With LDA+SOC, we obtain for Na2ThP2 in P-3m1 a volume of 23 Å³ per atom.
With WC, we obtain for CaCd2O3 in P-3m1 a volume of 13 Å³ per atom.
Calculations on ZrTi2Ru3 in P4/mmm with PET-OMAD-S (machine-learned potential) yield a volume of 15 Å³ per atom.
Calculations on La2LuScO6 in P21/c with HSE06 yield a volume of 14 Å³ per atom.
With rigid-ion Morse (force field), we obtain for SnSiO4 in Cmmm (-1.5% biaxial strain in the (001) plane) a volume of 10 Å³ per atom.
With PBEsol, we obtain for Ta2CrMn2Fe in C2/m a volume of 13 Å³ per atom.
Calculations on IrIn6 in P4/mmm ((110) in-plane biaxial strain of +1.5%) with HISS yield a volume of 24 Å³ per atom.
Calculations on In3Au6Bi2Sb in P1 with HSE06 yield a volume of 23 Å³ per atom.